Simulation summary

crystal, case, theory, remark, result
α-cristobalite SiO2(101) with a single-silanol density of 4.9 nm⁻², "band of the bend of CH bonded to two C and Ru (mixed with the C-C stretch of CH bonded to two C and Ru; the highest in wavenumber of 3 such; 2 modes per cell) at the reacting site before the step O-Ru(EtCp)* + N2H4 → O-Ru(NHNH2)* + EtCpH (earlier: Ru(EtCp)(dmpd) binds at O-H and loses dmpd as Hdmpd; dmpd = 2,4-dimethylpentadienyl), 1.6 nm² cell", r2SCAN+rVV10, such values missed their lab check in r2SCAN+rVV10, intensity-weighted ⟨ν̃_harm⟩ 1221 cm-1
hydroxylated monoclinic HfO2(-111) slab carrying 2.3 bridging and 2.3 terminal OH groups per square nanometer, "band of the Si-O stretch of O bonded to three Hf and Si (mixed with the Hf-O stretch of O bonded to Hf and Si; one mode per cell) at the reacting site after the step O-H* + Si(nPr)Cl3 → O-Si(nPr)Cl2* + HCl, 1.3 nm² cell", r2SCAN+rVV10, such values missed their lab check in r2SCAN+rVV10; the product may have lower forms, harmonic wavenumber 596 cm-1; harmonic frequency ω of the deuterated analog (D for H) 586 cm-1